Simulation summary

According to HSE06 on r²SCAN geometries, a Zn atom (bonded to 4 O at 1.92 to 1.99 Å) in a-InGaZnO4 model prepared by cooling at 270 K/ps (quenched, defect-free, sample ID 7) (remark: such values missed their lab check; a learned potential made the glass) has a quadrupole coupling C_Q of ⁶⁷Zn of 18.0 MHz.
At the r²SCAN+rVV10 level, a surface Si atom (bonded to O and 3 C; 1.4 Å below the surface's top heavy atom; one of 3 alike) of amorphous SiO2 with 2.1 OSiMe3 and 2.1 OH per nm² (remark: one small patch, and a learned potential made the glass; the surface is metastable, as it has a lower form) shows a bond length Si-O of 1.67 Å and a bond length Si-C of 1.86 Å.
At the ωB97M-V//ωB97X-D3(BJ) level, gaseous AuMe(CO) (name: carbonyl(methyl)gold) shows a C 2p share of the orbital emptied by vertical ionization of 50 %, a Au 6s share of the orbital emptied by vertical ionization of 31 %, a Au 5d share of the orbital emptied by vertical ionization of 11 % and a root-mean-square radius of the orbital emptied by vertical ionization of 1.6 Å.
According to r²SCAN+rVV10 on rev-vdW-DF2 geometries, an ordered monolayer of the carboxylic acid C13H10O2 (R-COOH → RCOO* + ½ H2, R = biphenyl-4-yl) on bare (110)-oriented molybdenum surface (remark: this kind of calculation missed its lab check; at one density or more, a carboxylate has bent over, and binds through its carbon too) has a packing density with the lowest energy per molecule (out of 3.58, 4.09 and 4.77) of 3.58 molecules/nm².
At the r²SCAN+rVV10 level, the band of the C-H stretch of CH2 bonded to C and N (the lower in wavenumber of 2 such; 2 modes per cell) at the reacting site after the step Si-H* + Hf(NEtMe)4 → Si-Hf(NEtMe)3* + HNEtMe on dimerized Si(100) slab (2×1 reconstruction, one terminal H per dimer atom) (1.2 nm² supercell) (remark: not checked against measurements; this method's intensities are noisy on Si and Ge, and weak ones by twofold or more; the product may have lower forms) shows an infrared intensity (per cell, field normal to the surface) of 44 km/mol.
According to r2SCAN meta-GGA, silicon nitride (Si3N4) (P6_3/m) (structure type β-Si3N4, shear loading on (0001) parallel to [-12-10], other σij = 0) has a shear modulus (at small strain) of 110 GPa.
At the r2SCAN meta-GGA level, C at an interstitial site in dititanium nitride (Ti2N) (P4_2/mnm) (kick-out configuration with C on the N site, in equilibrium with 1 bar CH4 and 1 bar H2, provided no compound precipitates) (remark: not checked against measurements; the lowest interstitial has a host atom off its site, which may take a high barrier to reach; in the undisturbed crystal it would dissolve less, bind to vacancies much more strongly and perhaps move faster; beyond the dilute limit, so only a formal value) shows a log10 of the solubility in C atoms per host atom (100 °C) of 0.6, a log10 of the solubility in C atoms per host atom (400 °C) of 2.9 and a log10 of the solubility in C atoms per host atom (800 °C) of 4.2.
According to r²SCAN+rVV10, tetragonal (P42/nmc) ZrO2 with Zn on 3.12% of the cation sites and W on 3.12% of the cation sites (stress-free, one quasi-random Zr30ZnWO64 cell) (remark: not checked against measurements) has a Hill bulk modulus of 178 GPa and a Hill shear modulus of 64 GPa.